Computed values

[r2SCAN] IrBa2O5 [Pnma]: volume = 15.1 Å^3/atom
[r2SCAN0] MoHf5Sr24O36 [P-3]: volume = 15.4 Å^3/atom
[r2SCAN+rVV10] RhCa3Sb2 [Pnma]: volume = 27.1 Å^3/atom
[r2SCAN] Ca2Al2O5 [Ima2]: volume = 11.3 Å^3/atom